DFT results

- C5H9N2O8Tb [C2221]: DFT-r2SCAN n (E ∥ a) 1.574, nb 1.612, n (E ∥ c) 1.537